First-principles data

| Compound | Symmetry | Theory | Remark | Bulk modulus [GPa] |
|---|---|---|---|---|
| WIr3O8 | R-3 | DFT (PBEsol) | - | 324 |
| CsRbLu2O4 | P-6m2 | DFT (PBEsol) | - | 92 |
| CaZn2Sn | Fm-3m | DFT (PBEsol) | - | 49 |
| KMg4Bi3 | P4/mmm | AM05 | - | 23 |
| NbWTiC3 | Cm | PET-OMAD-S (machine-learned potential) | - | 266 |
| Cs2Ca2AsSb | P4mm | DFT (PBEsol) | - | 20 |
| Pt6Al2B | Fm-3m | PET-MAD-S 1.6 (machine-learned potential) | - | 212 |
| TiVGe | I4/mmm | DFT (PBEsol) | - | 163 |
| MgNi5 | Cmmm | EAM (force field) | - | 120 |
| Ca2GdO3 | P-3m1 | DFT (r2SCAN) | not the ground state | 128 |
| Sc2Ni2Ge | Immm | DFT (PBEsol) | - | 127 |
| BaBiSe3 | C2/m | PET-OMat-S (machine-learned potential) | - | 22 |
| ZnCd2HgSe4 | Pmm2 | DFT (PBEsol) | - | 54 |
| ordered Hf0.5Zr0.5Mn2 | F-43m | DFT (PBEsol) | - | 206 |
| Ca2Zn2SiAs | P-6m2 | PET-OMAD-S (machine-learned potential) | - | 54 |
| ordered Hf2.5Ti0.5Sn | I4/mmm | DFT (PBEsol) | - | 119 |
| AuGaS2 | Cc | DFT (PBEsol) | - | 32 |
| HfPdSi | P-6m2 | DFT (PBEsol) | - | 177 |
| MgAgSn2 | P4/mmm | DFT (PBEsol) | - | 62 |
| Ba6Sr2MgCa3 | Imm2 | PET-OMAD-S (machine-learned potential) | - | 10 |
| MgGdPtGe2 | I-4m2 | hybrid DFT (HSE06) | - | 105 |
| YSc4GaN6 | P-3m1 | DFT (r2SCAN) | - | 204 |
| LaMg2Ag4 | I4/mmm | DFT (PBEsol) | - | 74 |
| CsNaCdS2 | I-4m2 | LDA+U | - | 29 |